Simulation summary

r2SCAN on r2SCAN+rVV10 geometries gives a surface Cu atom (bonded to 9 Cu, and to F of the adsorbate; 0.1 Å above the adsorbate-free surface's top heavy atom) beside intact adsorbed AlMe2F on bare Cu(111) (coverage 1.14 per nm²) a Bader charge of Cu (ground state) of 0.13 e and a Bader charge of Cu (with the core hole, counting its charge) of 0.64 e.